Computed values

Crystal & Space group & lab value & Method & Static ε$_{r}$ \\
\hline
Rb$_{4}$LiSn$_{8}$TeBr$_{3}$Cl$_{16}$ & No. 1 & - & HSEsol & 26.6 \\
MgBeSiO4 & Pnma & - & DFT-r2SCAN & 7.9 \\
Na$_{3}$Li$_{3}$Lu$_{4}$O$_{9}$ & No. 10 & - & DFT-HSE06 & 13.2 \\
magnesium ditelluride & No. 58 & - & HSEsol & 11.7 \\
MnTiO4 & Cmmm & - & r2SCAN+U, with PBEsol+U's ε∞ & 46.2 \\
MgGa(CN2)2(OH) & P1 & - & r2SCANh & 9.2 \\
Li4O(O2) & P-6m2 & - & DFT-r2SCAN & 22.9 \\
GaHf$_{2}$TaO$_{8}$ & No. 121 & - & DFT-r2SCAN & 31.0 \\
Pb2HfO4 & P42/mbc & - & r2SCANh & 15.3 \\
tungsten trioxide & No. 146 & WO3 (P21/c): static permittivity = 300 & r2SCAN+U & 39.8 \\
Mg$_{7}$BeSi$_{16}$O$_{40}$ & No. 3 & - & DFT-r2SCAN & 4.2 \\
lithium strontium phosphate & No. 159 & - & DFT-r2SCAN & 7.1 \\
W$_{7}$O$_{18}$(PO$_{4}$)$_{2}$ & No. 150 & - & r2SCAN+U & 25.6 \\
Cs$_{3}$LiSi$_{4}$As$_{4}$Te$_{4}$ & No. 160 & - & DFT-r2SCAN & 5.7 \\
UWO$_{6}$ & No. 148 & - & r2SCAN+U & 154.2 \\
GaFeF₅ & #12 & - & r2SCAN+U, with HSE06's ε∞ & 8.1 \\
W3Si2O13 & P31m & - & r2SCAN+U & 12.5 \\
Li4LuSc3C2O4 & R-3m & - & DFT-r2SCAN & 42.0 \\
potassium iodate & No. 161 & KIO3 (P1): static permittivity = 10 (293 K, at 100 kHz) & DFT-r2SCAN & 9.3 \\
calcium telluride & No. 194 & - & DFT-r2SCAN & 7.8 \\
Zn$_{2}$Ti$_{3}$O$_{8}$ & No. 2 & - & PBE0 & 30.2 \\
SrBe(CN$_{2}$)$_{2}$ & No. 140 & - & r2SCANh & 8.2 \\
TiSi$_{5}$O$_{12}$ & No. 5 & - & DFT-r2SCAN & 4.9 \\
Na$_{2}$MgMnF$_{6}$ & No. 146 & - & r2SCAN+U, with HSE06's ε∞ & 6.2 \\